Compound & Symmetry & Case & Method & Result \\
\hline
rhombohedral Ba₂LaTaO₆ & R3̄, no. 148 & Ca incorporated on the La sublattice, 1 out of 4 & HSE06 & theoretical max. energy gap near E_F 4.654 eV; theoretical HOMO-LUMO energy gap ΔE_HL 0.449 eV; net spin magnetic moment per cell 1 μ_B; largest single-site spin moment (m_max) 0.165 μ_B \\
EuHg₃ & - & (0001)-oriented film, around 8 angstroms thick, outermost europium swapped out for cadmium & r²SCAN & spin polarization ratio near the Fermi energy 21.80 %; largest single-site spin moment (m_max) 7.115 μ_B \\
monoclinic FeSb₄ & C2, no. 5 & Pt incorporated on the Fe sublattice, 1 out of 6 & r²SCAN & substitutional energy -1.16 eV \\
tetragonal Pt₃AuZn₄ & P4/mmm, no. 123 & (110)-oriented surface, 10.1 Å thick film & r²SCAN & surface energy γ 1.58 J m-2 \\
hexagonal Mg₃Pt₃In₂ & P6₃/mcm, no. 193 & neutral interstitial Ne, cell size N_atoms = 32 & r²SCAN-L & electronic density of states near the Fermi level (within about 0.4 eV) 0.337 states/eV per atom \\
rhombohedral AuBi₂Sb & R3̄m, no. 166 & - & LDA & electronic density of states near the Fermi level (within about 0.2 eV) 0.473 states/eV per atom; mean Fermi speed 11.78 10⁵ m/s \\
orthorhombic W₃Ta₃Al₂ & Pmm2, no. 25 & - & r²SCAN & electronic density of states near the Fermi level (within about 0.4 eV) 0.827 states/eV per atom \\
rhombohedral TaS₂ & R3̄m, no. 166 & Ni incorporated on the Ta sublattice, 1 out of 8 & rVV10 & lattice parameter a 3.422 Å; cell parameter along the c axis 35.69 Å; average nearest-neighbor distance at the 6-coordinate dopant site 2.431 Å; relative variation of the volume per atom -0.356 % \\